amorphous TeO2, reaction Te-O + H2O → Te-OH + H-O of one molecule with one Te-O bond, at one 2.11 Å bond picked for a low transition state, with the attacked Te bonded to 4 O, and the leaving O to 2 Te at an angle of 125° to the bond, at the transition state; r2SCAN+rVV10 (remark: a learned potential made the glass; other bonds change too); Bader charge on the attacked Te atom: 2.32 e; AIM charge on the departing oxygen atom: -1.24 e; Bader charge on the O atom of the molecule: -1.26 e; Bader charge on the transferred H atom: 0.65 e